First-principles data

trigonal ordered Ga₀.₅Al₀.₅N (P3m1, No. 156)
functional: PET-MAD-S 1.6 (machine-learned potential)
volume per atom: 10.9 A^3/atom